Compound & Space group & Functional & Lightness in the CIE L*a*b* color space & a* (CIELAB colour) & CIELAB b* & Chroma in the CIE L*a*b* colour space \\
\hline
CaPt2Ga5 & Immm & r²SCAN & 83 & -1 & 4 & 4 \\
Al4 Sr3 & Cmcm, #63 & r²SCAN & 80 & 2 & 4 & 5 \\
Ca3AuZn & C2/m & r²SCAN & 87 & -3 & 8 & 9 \\
N2 Pt1 Zr4 & Cmcm, #63 & r²SCAN & 76 & 0.00 & 7 & 7 \\